The Zn_Ti defect in rutile titanium dioxide (charge state 0) was studied in DFT-r2SCAN, where its Bader charge of O (one atom 4.7 Å from the defect's centre) equals -1.15 e. An O atom (bonded to H and C; donating an H bond to O) of intact adsorbed HCOOH on amorphous Al2O3 with 7.2 OH per nm² (coverage 0.90 per nm²) was studied in r2SCAN on r2SCAN+rVV10 geometries (remark: one small patch, and a learned potential made the glass; the surface is metastable, as it has a lower form; at best metastable, as a reacted form is lower), where its Bader charge of O (ground state) equals -1.23 e. Mg on Hf's site next to Sn on Hf's site in monoclinic HfO2 (space group P21/c) (charge 0) was studied in DFT-r2SCAN, where its Bader charge of O (one atom 1.2 Å from the defect's centre) equals -1.34 e, its Bader charge of O (one atom 1.8 Å from the defect's centre) equals -0.74 e, its Bader charge of O (one atom 2.4 Å from the defect's centre) equals -1.30 e, its Bader charge of O (one atom 2.7 Å from the defect's centre) equals -1.38 e, its Bader charge of O (one atom 2.8 Å from the defect's centre) equals -1.34 e and its Bader charge of O (one atom 3.0 Å from the defect's centre, the lower in value of 2 sorts there) equals -1.37 e. Mg on Si's site next to P on Si's site in alpha-quartz SiO2 (space group P3221) (charge -1, atom: O with 1 P at 1.47 Å and 1 Mg at 1.97 Å, 1.5 Å from the defect) was studied in DFT-r2SCAN, where its Bader charge of O (ground state) equals -1.51 e and its change in the Bader charge of O (from the perfect crystal) equals 0.11 e. Within r2SCAN on r2SCAN+rVV10 geometries, a surface O atom (bonded to 2 H and 2 La; donating an H bond to O, donating an H bond to S; 0.1 Å above the adsorbate-free surface's top heavy atom) beside reacted EtSH (split into C2H5S (on La) and H (on O)) on hydroxylated h-La₂O₃(0001) with 10.0 OH nm⁻² (surface coverage 0.83 nm⁻²) (remark: one of several forms of this termination; the surface is metastable, as it has a lower form; other products may be lower; a little less sure, as it converged slowly) is found to have a Bader charge of O (with the core hole, counting its charge) of -0.86 e. A surface O atom (bonded to 3 Ti, and to Hf of the adsorbate; 0.1 Å above the adsorbate-free surface's top heavy atom) beside intact adsorbed HfF4 on (111)-oriented TiN with O on every N site of the next growth layer and H attached to one of every three such O atoms (surface coverage 1.08 nm⁻²) was studied in r2SCAN on r2SCAN+rVV10 geometries (remark: an idealized termination), where its Bader charge of O (ground state) equals -1.35 e and its Bader charge of O (with the core hole, counting its charge) equals -0.85 e. An O atom (bonded to C, and to Si of the surface; accepting an H bond from O) of intact adsorbed acetylacetone (enol) on bare β-Si3N4(0001) (coverage 0.67 per nm²) was studied in r2SCAN on r2SCAN+rVV10 geometries (remark: the surface is metastable, as it has a lower form; at best metastable, as a reacted form is lower), where its Bader charge of O (ground state) equals -1.28 e, its Bader charge of O (with the core hole, counting its charge) equals -0.76 e and its adsorbate's gain of Bader electrons with the core hole (which overstates the charge transfer) equals 0.32. Within r2SCAN on r2SCAN+rVV10 geometries, a surface O atom (bonded to Ga, and to Si of the adsorbate; level with the adsorbate-free surface's top heavy atom) beside the adsorbed product of the step O-SiH3* + H2O → O-SiH2(OH)* + H2 (earlier: SiH3(NiPr2) binds at O-H and loses NiPr2 as HNiPr2) on amorphous InGaZnO₄ with 6.9 OH groups/nm² (surface coverage 0.86 nm⁻²) (remark: one small patch, and a learned potential made the glass; the surface is metastable, as it has a lower form; the product may have lower forms) is found to have a Bader charge of O (ground state) of -1.47 e and a Bader charge of O (with the core hole, counting its charge) of -0.83 e. An Oᵢ-Oᵢ pair in beta-gallium oxide (O site (3 × Ga, 1.84–1.94 Å), q = +2) was studied in DFT-r2SCAN, where its Bader charge of O (mean over 2 atoms 0.7 Å from the defect's centre) equals -0.15 e, its Bader charge of O (mean over 2 atoms 1.8 Å from the defect's centre) equals -0.62 e, its Bader charge of Ga (one atom 2.5 Å from the defect's centre, the lower in value of 2 sorts there) equals 1.93 e, its Bader charge of Ga (one atom 2.5 Å from the defect's centre, the higher in value of 2 sorts there) equals 1.99 e, its Bader charge of O (one atom 2.5 Å from the defect's centre) equals -1.29 e and its Bader charge of Ga (one atom 2.6 Å from the defect's centre) equals 1.90 e. Within r2SCAN on r2SCAN+rVV10 geometries, an O atom (bonded to Ru, and to 2 Ru of the surface; one of 2 alike) of intact adsorbed RuO4 on bare Ru(0001) slab (surface coverage 0.99 nm⁻²) (remark: partly dissociated, with a bond stretched by over 18%; at best metastable, as a reacted form is lower) is found to have a Bader charge of O (ground state) of -0.86 e, a Bader charge of O (with the core hole, counting its charge) of -0.66 e and an adsorbate's gain of Bader electrons with the core hole (which overstates the charge transfer) of 0.85. C on O's site next to C on O's site in bixbyite In2O3 (space group Ia-3) (charge +2) was studied in DFT-r2SCAN, where its Bader charge of O (mean over 2 atoms 3.6 Å from the defect's centre) equals -1.27 e, its Bader charge of In (mean over 2 atoms 3.8 Å from the defect's centre) equals 1.89 e and its Bader charge of O (mean over 2 atoms 3.9 Å from the defect's centre) equals -1.27 e. Within DFT-r2SCAN, a Hᵢ-Al_Zr pair in monoclinic zirconia (space group P2₁/c, #14) (charge 0, atom: O with 1 H at 0.97 Å, 1 Al at 2.13 Å and 2 Zr at 2.32 Å, 1.0 Å from the defect) is found to have a Bader charge of O (ground state) of -1.39 e and a change in the Bader charge of O (from the perfect crystal) of -0.09 e.